Computed values

At the RPBE-D3(0) on r²SCAN+rVV10 geometries level, one Cl atom on unsupported pristine monolayer WSe$_{2}$ in the 1H phase (remark: barely checked against measurements) shows a binding energy (at its deepest site, against the free atom, positive if bound) of 1.05 eV and an energy relative to ½ Cl2 (at its deepest site) of 0.24 eV.

At the PBEsol on rescaled r²SCAN geometries level, interstitial N paired with interstitial O in Ru [P6$_{3}$/mmc, no. 194] (96-site supercell, pair separation 2.23 Å, 1 common host neighbor, N coordinated by 4 Ru and O by 4 Ru) (remark: not checked against measurements) shows a binding energy (positive if they attract) of -1.157 eV.

At the rev-vdW-DF2 on r²SCAN+rVV10 geometries level, one Pb atom on suspended single-layer 1H-MoS$_{2}$ with one O substituting for S on the upper side (remark: the same calculation in r2SCAN+rVV10 missed its lab check) shows a binding energy (at its deepest site, against the free atom, positive if bound) of 1.37 eV, an energy relative to the free atom (at the transition state for passing through) of 5.64 eV, an energy relative to an adatom on the pristine sheet (at its deepest site) of -0.20 eV and an energy relative to an adatom on the pristine sheet (at the transition state for passing through) of 6.81 eV.

At the rev-vdW-DF2 on r²SCAN+rVV10 geometries level, one Cd atom on a substrate-free 1H-MoSe$_{2}$ single layer with an isolated Se vacancy in the upper atomic plane of Se (remark: the same calculation in r2SCAN+rVV10 missed its lab check) shows a binding energy (at its deepest site, against the free atom, positive if bound) of 0.38 eV, an energy relative to the free atom (at the transition state for passing through) of 4.46 eV, an energy relative to an adatom on the pristine sheet (at its deepest site) of -0.21 eV and an energy relative to an adatom on the pristine sheet (at the transition state for passing through) of 4.63 eV.

At the r2SCAN level, interstitial H paired with interstitial N in Rh [Fm$\bar{3}$m, no. 225] (108-site supercell, pair separation 3.94 Å, 1 common host neighbor, H coordinated by 6 Rh and N by 6 Rh) (remark: not checked against measurements) shows a binding energy (positive if they attract) of -0.055 eV.

At the PBEsol on rescaled r²SCAN geometries level, the C-H complex (off-center substitutional C at the Ni site, interstitial H) in NiSi [Pnma, no. 62] (MnP-type structure, 96-site supercell, separation 2.57 Å, 1 shared host neighbour, C with 4 Si and 1 Ni neighbours, H with 2 Ni and 2 Si neighbours) (remark: not checked against measurements; may include binding to the vacancy beside C; the interaction reaches far, so further shells and periodic images may matter) shows a binding energy (positive if they attract) of 0.034 eV.

According to r²SCAN+rVV10, one Br atom on unsupported pristine monolayer MoS$_{2}$ in the 1H phase (remark: barely checked against measurements) has a binding energy (at its deepest site, against the free atom, positive if bound) of 0.71 eV and an energy relative to ½ Br2 (at its deepest site) of 0.44 eV.

According to PBEsol on rescaled r²SCAN geometries, interstitial O paired with interstitial S in Al$_{2}$Cu [I4/mcm, no. 140] (structure: θ phase, supercell size: 96 sites) (remark: not checked against measurements; the lone S has another site of nearly the same energy; may not be converged with the k-mesh) has a binding energy (of the most stable configuration found, positive if they attract) of 0.082 eV.